Calculated properties

CO2 (No. 136), under an applied pressure of 1.5 GPa by rVV10 → mean electron effective mass 0.74 m_e
NO2 (No. 2), under an applied pressure of 6 GPa by LDA (remark: doubtful) → mean electron effective mass 1.90 m_e
GeBiTe3 (No. 148) by r²SCAN+D3(BJ) → mean electron effective mass 0.12 m_e
Rh4Sb4SeS3 (No. 146), +1.5% biaxial strain parallel to (0001) by GGA-PBEsol (remark: doubtful) → mean electron effective mass 1.42 m_e
BaCaSc4O8 (No. 216) by OFR2 → mean electron effective mass 0.87 m_e
CaSn2Te3 (No. 164), -2% biaxial strain parallel to (0001) by LDA (remark: doubtful) → mean electron effective mass 0.15 m_e
C4H12Sb10S8 (No. 2), under an applied pressure of 2 GPa by LDA → mean electron effective mass 0.66 m_e
C4H6N4O3S2 (No. 2), -0.5% biaxial strain parallel to (100) by LDA → mean electron effective mass 3.24 m_e
ZnTe (F-43m), +1.2% shear strain between [110] and [001] by PBEsol+D3(BJ) → mean electron effective mass 0.09 m_e; vs expt.: unstrained ZnTe (F-43m): electron mass = 0.12 m_e (average weighted mass)
LaSn2BiO6 (No. 148), uniaxial strain ∥ [11-20]: +0.5% by GGA-PBEsol → mean electron effective mass 0.98 m_e
Cu2CdSiSe2Te2 (Fmm2) by TM → mean electron effective mass 0.09 m_e
RbCuC2 (No. 123) by GGA-PBEsol → mean electron effective mass 0.48 m_e
ZrGeO4 (No. 125), (001) biaxial strain, ε∥ = +2%, ε⊥ = 0 by r²SCAN (remark: doubtful) → mean electron effective mass 1.80 m_e
C10H22MgN4O16P4 (No. 2), under an applied pressure of 4 GPa by rVV10 (remark: doubtful) → mean electron effective mass 6.17 m_e
SrS3 (No. 41), (001) biaxial strain, ε∥ = +2.4%, ε⊥ = 0 by vdW-DF3-opt1 → mean electron effective mass 0.73 m_e
CsKI2O6 (Pm), +0.75% biaxial strain in the (001) plane by r²SCAN → mean electron effective mass 0.59 m_e
perovskite TlMnF3, under uniaxial strain of +2% in the [001] direction, other dimensions fixed by mBJ → mean electron effective mass 0.54 m_e
MgCd3SeTe3 (No. 156) by PBEsol+D3(BJ) → mean electron effective mass 0.09 m_e
BaPbSn2O6 (Amm2) by GGA-PBEsol → mean electron effective mass 0.32 m_e
La2Sb2O4I3Br (No. 107) by rev-vdW-DF2 → mean electron effective mass 0.25 m_e
Al7As4Sb3 (No. 146) by LAK → mean electron effective mass 0.35 m_e
C2N2Se (No. 61) by rVV10 (remark: doubtful: the result may have an error that comes from the set-up or the analysis) → mean electron effective mass 1.52 m_e
CsHBr2 (No. 140), +1.5% [110]/[001] shear strain by r²SCAN → mean electron effective mass 0.38 m_e
MnNiF6 (No. 148) by HSE06 → mean electron effective mass 2.26 m_e